DFT results

Calculations on the (001) face of PdSeO3 in P2_1/m (Se-terminated, with 2 O beneath, from the bulk band edges) with HSE06 yield a VBM depth below vacuum of 6.39 eV.

With HSE06, we obtain for the (001) face of Ag2In2Se3S in C2 (Se-terminated, with In beneath, from the bulk band edges) a VBM depth below vacuum of 6.15 eV.

Calculations on the (001) face of Bi2WO6 in C2/m (Bi-terminated, with O beneath, from the bulk band edges) with HSE06 yield a VBM depth below vacuum of 6.10 eV.

Calculations on the (001) face of chalcopyrite InGaAs2 (terminated by half a plane of As, with InGa beneath, from the bulk band edges) with HSE06 yield a VBM depth below vacuum of 5.28 eV.